Simulation summary

a Si vacancy near the interface of SiO₂ on the (11̄00) face of 4H-SiC (in 4H-SiC, d = 5.5 Å from interface 1, site CN = 4 (C)) was studied in HSE06 hybrid DFT (remark: one site in one model; the defect moves or rebonds away from this site; this method missed its lab check), where its position of the +2/+1 charge transition level relative to the valence-band maximum of 4H-SiC equals 1.26 eV, its E_CBM − ε(+2/+1) in 4H-SiC equals 1.87 eV, its trap energy ET − EV for the +2/+1 transition, with respect to the a-SiO₂ valence band equals 3.42 eV, its EC − Et (+2/+1, a-SiO₂) equals 4.05 eV, its position of the +1/0 charge transition level relative to the valence-band maximum of 4H-SiC equals 2.06 eV and its E_CBM − ε(+1/0) in 4H-SiC equals 1.07 eV.